Computed values

Formula, Space group, Case, Functional, Remark, Result
TiSi2, "Fddd, #70", "nitrogen trapped by the titanium vacancy, N next to 2 Si", DFT (r2SCAN), -, "N vibrational energy ħω (lowest of three modes, frozen host lattice) 29 meV; intermediate ħω of the three localized N modes in a rigid host lattice 61 meV; highest N vibrational frequency ħω in the rigid-lattice approximation 99 meV"
Al2Au, "Fm-3m, #225", "N_i, another low site, N next to 3 Al and 1 Au, 1.51 Å from the nearest ideal Al site", DFT (r2SCAN), -, "N vibrational energy ħω (lowest of three modes, frozen host lattice) 43 meV; intermediate ħω of the three localized N modes in a rigid host lattice 63 meV; highest N vibrational frequency ħω in the rigid-lattice approximation 74 meV"
IrSi, "Pnma, #62", "nitrogen trapped by the iridium vacancy, N next to 3 Si and 1 Ir", DFT (r2SCAN), -, "N vibrational energy ħω (lowest of three modes, frozen host lattice) 71 meV; intermediate ħω of the three localized N modes in a rigid host lattice 71 meV; highest N vibrational frequency ħω in the rigid-lattice approximation 80 meV"
Ni, Fm-3m, "N trapped at a vacancy, ferromagnetic, N next to 5 Ni", RPBE, -, "N vibrational energy ħω (lowest of three modes, frozen host lattice) 53 meV; intermediate ħω of the three localized N modes in a rigid host lattice 75 meV; highest N vibrational frequency ħω in the rigid-lattice approximation 75 meV"
OsAl, Pm-3m, "N migration by the interstitial mechanism, at the highest saddle for diffusion in three dimensions, N next to 3 Al and 2 Os", DFT (r2SCAN), -, energy ħω of the lower of the two N modes transverse to the diffusion path (frozen lattice) 83 meV; upper local-mode energy ħω_⊥ of nitrogen transverse to the path (frozen host) 86 meV
Co, "P6_3/mmc, #194", "N_i, ferromagnetic, most stable site, N next to 6 Co", RPBE, -, "N vibrational energy ħω (lowest of three modes, frozen host lattice) 67 meV; intermediate ħω of the three localized N modes in a rigid host lattice 67 meV; highest N vibrational frequency ħω in the rigid-lattice approximation 68 meV"
AlIr, "Pm-3m, #221", "nitrogen trapped by the iridium vacancy, N next to 4 Al and 1 Ir", DFT (r2SCAN), "the real crystal is probably full of vacancies, unlike this ideal one", "N vibrational energy ħω (lowest of three modes, frozen host lattice) 69 meV; intermediate ħω of the three localized N modes in a rigid host lattice 72 meV; highest N vibrational frequency ħω in the rigid-lattice approximation 72 meV"
Ru2Al3, I4/mmm, "N trapped at a vacancy of Al, the lowest of the inequivalent Al sites, N next to 1 Al and 4 Ru", DFT (r2SCAN), -, "N vibrational energy ħω (lowest of three modes, frozen host lattice) 54 meV; intermediate ħω of the three localized N modes in a rigid host lattice 61 meV; highest N vibrational frequency ħω in the rigid-lattice approximation 61 meV"
AlTi, "P4/mmm, #123", "N_i, most stable site, N next to 2 Al and 4 Ti", DFT (r2SCAN), "run without spin, though r2SCAN would give the crystal moments", "N vibrational energy ħω (lowest of three modes, frozen host lattice) 54 meV; intermediate ħω of the three localized N modes in a rigid host lattice 70 meV; highest N vibrational frequency ħω in the rigid-lattice approximation 70 meV"